YNb3S6 [No. 193]
functional: DFT-r2SCAN
formation energy relative to the convex hull: 0.0 meV per atom
E_coh per atom: 5.76 eV atom⁻¹
theoretical density: 4.60 g/cc

MnAlIrO6 [P-31c]
functional: r2SCAN+U
average phonon frequency of the Mn atoms: 276 cm^-1
average phonon frequency of the Al atoms: 395 cm^-1
average phonon frequency of the Ir atoms: 205 cm^-1
average phonon frequency of the O atoms: 476 cm^-1

CeOCl [No. 129]
functional: r2SCAN+U
specific heat capacity at constant volume c_V (T = 298 K): 0.347 J g⁻¹ K⁻¹

Mn2Ga2Si [No. 164]
functional: DFT-PBEsol
plasma frequency of the majority-spin carriers: 3.3 eV
majority-spin DOS at E_F: 0.59 per eV per atom
majority-spin electron–phonon coupling constant λ: 0.63
spin-resolved λ_tr for the majority channel: 0.73
Drude plasma energy ħω_p in the minority-spin channel: 2.5 eV
Fermi-level DOS of minority-spin electrons: 0.19 per eV per atom

MnSeO4 [No. 62], at 300 K
functional: r2SCAN+U
phononic part of the thermal conductivity: 1.8 W/(m·K)
isotopically pure κ_ph: 1.8 W/(m·K)
lattice thermal conductivity including grain-boundary scattering (100 nm grains): 1.5 W/(m·K)
phonon thermal diffusivity: 0.77 mm²/s
heat capacity at constant volume (C_v): 2.28 MJ/(m³ K)
heat-capacity-weighted anharmonic linewidth (% of frequency): 4.9

K2NaInAs2 [No. 72]
functional: r2SCAN and r2SCAN+rVV10
max. polar LO freq.: 223 cm^-1

Ca4PtO6 [R-3c]
functional: DFT-r2SCAN
shortest Pt–O bond length: 2.03 Å
shortest Ca–O bond length: 2.32 Å

SrGaAlS4 [No. 125], conduction electrons
functional: r2SCAN with spin–orbit coupling
absolute Seebeck coefficient S(T = 600 K) at doping level N = 1e+18 cm⁻³: -475 μV K⁻¹
absolute Seebeck coefficient S(T = 600 K) at doping level N = 1e+19 cm⁻³: -280 μV K⁻¹
absolute Seebeck coefficient S(T = 600 K) at doping level N = 1e+20 cm⁻³: -114 μV K⁻¹